Calculated properties

Calculations on the first transition state for Si-O bond breaking in aqueous etching of SiO2 (cluster model Si(OSiH3)3-OSiH3, H2O attack assisted by NH3) (3 further explicit waters, etchant at 1 mol/L, associative path; at this point: Si-O forms and H transfer) with ωB97M-V/SMD//B3LYP-D4 yield a Si-O Wiberg bond order (bond to the leaving group) of 0.72, an intrinsic atomic orbital charge on the central Si of 1.88 e, an intrinsic atomic orbital charge on the leaving O of -1.00 e and a Si-O Wiberg bond order (forming bond) of 0.24.
With ωB97M-V/SMD//B3LYP-D4, we obtain for the third transition state in the aqueous cleavage of the Si-O bond of Si(NH2)3-OSiH3 (a cluster model of silicon oxynitride) by H3PO4 with H3O⁺ (3 further explicit waters, etchant at 1 mol/L, its parts already together, associative path; at this point: Si-O forms and H transfer) a Si-O Wiberg bond order (bond to the leaving group) of 0.73, an intrinsic atomic orbital charge on the central Si of 1.83 e, an intrinsic atomic orbital charge on the leaving O of -1.01 e and a Si-O Wiberg bond order (forming bond) of 0.06.